Compound  Symmetry  Case  Theory  Remark  Result  experimental value
NaO2RbZn  C2/c, monoclinic  -  PBEsol  -  static εr 12  -
AlNiRuTi  F-43m, cubic  -  LDA  -  DOS near EF (about ±0.2 eV) 0.720 states/eV per atom; average vF 3.343 10⁵ m/s  -
Ag2CdGeSe2Te2  C2, monoclinic  (100) biaxial strain, ε = -0.75%  HSE12  -  calculated energy band gap 1.0 eV  -
BaPbF4  P4/mmm  -  r2SCAN  -  ΔHf -3.3 eV/atom  -
Cu2GeMgSe4  I-42m, tetragonal  -  PBEsol  -  K0 64 GPa  -
AgNa2RbSSe  Imm2, orthorhombic  -  HSE06  -  me* 0.20 m0  -
Mg2Cd3S4Te  R3m  on the lattice of Mg2Zn3S4Te  HSE06  -  calculated minimum direct band gap 1.425 eV  -
InSe  Pnnm, orthorhombic  -  r2SCAN  doubtful: two programs disagree under PBEsol  average linear CTE at 300 K 5.735 ppm/°C  InSe (phase not stated): linear thermal expansion coefficient 16 10⁻⁶/K (in the basal plane, 300 K)